Calculated properties

[HSE06 ΔSCF on r2SCAN+rVV10 geometries] amorphous SiO2 surface with OH at an areal density of 4.1 nm⁻², C atom (in C6H16N2Zr; bonded to 3 H and N; one of 2 alike) of the adsorbed product of the step O-H* + O-Zr(NEtMe)3* → (O)2Zr(NEtMe)2* + HNEtMe (earlier: Zr(NEtMe)4 binds at O-H and loses NEtMe as HNEtMe), adsorbate coverage of 0.69 per nm² (remark: not checked against measurements; one small patch, and a learned potential made the glass; the surface is metastable, as it has a lower form; the product may have lower forms): core-electron binding-energy shift, C 1s, relative to C bonded to 3 H and N in Zr(NEtMe)4 gas, averaged over 4 such sites = 0.02 eV